DFT results

amorphous Al2O3 with 7.2 OH per nm², surface Al atom (bonded to 4 O, and to Cl of the adsorbate; 1.5 Å below the adsorbate-free surface's top heavy atom) beside reacted SiHCl3 (split into Cl2H2OSi (with OH from the slab, with no bond to the surface) and Cl (on Al)), coverage 0.90 per nm² | r2SCAN on r2SCAN+rVV10 geometries (remark: one small patch, and a learned potential made the glass; the surface is metastable, as it has a lower form; other products may be lower) | net Bader charge of the aluminum atom in the ground state: 2.48 e | Q_Bader of Al (final state, incl. core-hole charge): 2.87 e